Simulation summary

[SevenNet-l3i5+D3(BJ) (machine-learned potential)] trigonal Te [P3121], neutral vacancy, vs. pure elements, 27 atoms/cell: energy of formation = 0.65 eV [experimental value: Te (P3121): vacancy formation energy 0.8 eV (single crystal, approximate, from quenched-in acceptor concentration attributed to vacancies, quenching)]
[MACE-MPA-0 (machine-learned potential)] monoclinic HfZr2Nb3N6 [Pm], neutral antisite hafnium on the niobium sublattice (site 1 of 3), vs. pure elements, 24 atoms/cell: energy of formation = -1.52 eV
[DFT (PBEsol)] orthorhombic Nb2MoSi6 [C222], neutral silicon vacancy (next to 3 Mo, 2 Nb and 9 Si), vs. pure elements, 36 atoms/cell: energy of formation = 2.43 eV
[PET-OMat-S (machine-learned potential)] trigonal Ga3Al3As5Sb [P3m1], neutral aluminum vacancy (site 2 of 3), vs. pure elements, 36 atoms/cell: energy of formation = 3.45 eV
[PET-OMat-S (machine-learned potential)] rhombohedral In2Ga2PAs3 [R3m], neutral arsenic vacancy (next to 4 Ga), vs. pure elements, 32 atoms/cell: energy of formation = 2.79 eV
[DFT (PBE)] MoS2, neutral molybdenum vacancy in a sheet, 36-atom supercell, S-rich conditions: energy of formation = 4.47 eV
[PET-OMat-S (machine-learned potential)] monoclinic SnGeSi10 [Cm], neutral silicon vacancy (site 1 of 10), vs. pure elements, 36 atoms/cell: energy of formation = 2.51 eV
[vdW-DF2] ordered Mg0.5Cd0.5Cl2, neutral magnesium vacancy in a sheet, vs. pure elements, 24 atoms/cell (remark: doubtful: it includes the strain energy of another functional's geometry): energy of formation = 7.75 eV
[PBE+D3(BJ)] trigonal ordered GaSe0.75S0.25 [P3m1], neutral selenium vacancy (site 3 of 3), vs. pure elements, 32 atoms/cell: energy of formation = 2.80 eV
[DFT (PBE)] rhombohedral ordered Ge1.5Si1.5N4 [R-3m], neutral antisite silicon on the germanium sublattice, vs. pure elements, 28 atoms/cell (remark: doubtful: it includes the strain energy of another functional's geometry): energy of formation = -2.72 eV
[DFT (PBEsol)] rhombohedral Ti8C5 [R-3m], neutral interstitial oxygen atom, vs. pure elements, 26 atoms/cell (remark: doubtful: it includes the strain energy of another functional's geometry): energy of formation = -6.07 eV
[PET-MAD-S 1.6 (machine-learned potential)] triclinic Zr3CN2 [P-1], neutral zirconium vacancy (next to 2 C and 4 N), vs. pure elements, 24 atoms/cell: energy of formation = 4.97 eV
[DFT (r2SCAN)] rutile-type IrO2, neutral oxygen self-interstitial, 24-atom supercell, O-rich conditions: energy of formation = 3.56 eV
[WC] trigonal ordered HgS0.5Se0.5 [P3m1], neutral interstitial oxygen atom, vs. pure elements, 36 atoms/cell (remark: doubtful: it includes the strain energy of another functional's geometry): energy of formation = -0.07 eV
[DFT (PBEsol)] Mn5Si3-type Ta5Si3, neutral interstitial carbon atom, 32-atom supercell, Ta-rich conditions: energy of formation = -3.05 eV
[DFT (r2SCAN)] hexagonal BN [P-6m2], neutral nitrogen vacancy (site 1 of 2), 48-atom supercell, N-rich conditions (remark: doubtful: it includes the strain energy of another functional's geometry): energy of formation = 8.29 eV
[DFT (PBEsol)] WIrO4 [I41md], neutral Ir-on-W antisite, 24-atom cell, from the pure elements (remark: doubtful: it includes the strain energy of another functional's geometry): energy of formation = 2.61 eV
[SCAN] NbTaTi2Si4 [Pmmm], neutral Nb-on-Si antisite (site 2 of 2), 32-atom cell, from the pure elements (remark: doubtful: it includes the strain energy of another functional's geometry): energy of formation = 1.09 eV
[DFT-LDA] trigonal ordered Ga0.25Al0.75N [P3m1], neutral antisite gallium on the aluminum sublattice (site 1 of 3), +3% biaxial (0001) strain, 32-atom supercell, elemental reference states (remark: doubtful: it includes the strain energy of another functional's geometry): energy of formation = 1.83 eV
[SevenNet-0 (machine-learned potential)] cubic ZrAs [Fm-3m], neutral zirconium vacancy, 32-atom supercell, Zr-rich conditions: energy of formation = 1.75 eV
[DFT (PBEsol)] trigonal Ca3Ag3P2As [P31m], neutral calcium vacancy, vs. pure elements, 27 atoms/cell: energy of formation = 3.74 eV
[DFT (PBEsol)] LiSrTiH6 [F-43m], neutral Li vacancy, 36-atom cell, from the pure elements: energy of formation = 2.23 eV
[DFT (PBEsol)] RuC2 [Pmmn], neutral O interstitial, 24-atom cell, Ru-rich: energy of formation = -0.63 eV
[DFT (PBEsol)] orthorhombic Ge2Si [Imma], neutral antisite silicon on the germanium sublattice (next to 2 Ge and 2 Si), 30-atom supercell, Ge-rich conditions: energy of formation = -0.03 eV
[DFT (PBEsol)] cubic NaBaCeAsO6 [F-43m], neutral sodium vacancy, vs. pure elements, 40 atoms/cell: energy of formation = 3.85 eV
[DFT (PBEsol)] BSb, neutral boron vacancy in a sheet, 32-atom supercell, B-rich conditions: energy of formation = 0.77 eV
[DFT (PBEsol)] rhombohedral LaYAl2O6 [R32], neutral oxygen vacancy (6-fold site), vs. pure elements, 40 atoms/cell: energy of formation = 6.28 eV
[PET-OMAD-S+D3(BJ) (machine-learned potential)] orthorhombic Hf2ZrTiO8 [Pmm2], neutral antisite zirconium on the hafnium sublattice (site 1 of 2), vs. pure elements, 24 atoms/cell: energy of formation = 0.30 eV
[DFT (PBEsol)] orthorhombic FeCo2Pt [Pmmm], neutral cobalt vacancy, vs. pure elements, 32 atoms/cell: energy of formation = 1.66 eV
[SevenNet-l3i5 (machine-learned potential)] rhombohedral CoAl [R-3m], neutral antisite aluminum on the cobalt sublattice, 32-atom supercell, Al-rich conditions: energy of formation = -0.44 eV
[DFT-LDA] monoclinic In6Al [C2/m], neutral indium self-interstitial, 35-atom supercell, Al-rich conditions (remark: doubtful: it includes the strain energy of another functional's geometry): energy of formation = -0.42 eV
[r²SCAN+D3(BJ)] orthorhombic Al2Se2ClBr [Pmm2], neutral antisite selenium on the chlorine sublattice, biaxially strained by -1.2% in the (001) plane (ordered-cell indices), supercell of 24 atoms, chemical potentials of the pure elements (remark: doubtful: it includes the strain energy of another functional's geometry): energy of formation = 2.28 eV